We ran DFT-r2SCAN on the (110) surface of Y4GaO6(AsO4) in Cc (remark: may be polar) and found that its specific surface energy is 1.22 J/m².
We ran r²SCAN+rVV10 on Rb3Ca2F7 in I4/mmm, no. 139 and found that its mass density is 3.53 g/cm3, its ΔE vs. competing phases is 5 meV atom⁻¹ and its cohesive energy E_c is 4.71 eV per atom.
We ran DFT-r2SCAN on Re6C2N in P-62m, no. 189 (rich: C) and found that its surface formation energy of the most favourable termination of the easiest face at the C-rich extreme is 1.35 J/m² and its electron work function for the energetically most favorable surface orientation and termination in the carbon-rich limit is 6.29 eV.
When Ba2Y2(CN2)5 in C2/m, no. 12 is calculated with DFT-r2SCAN, the calculated electronic band gap is 2.58 eV.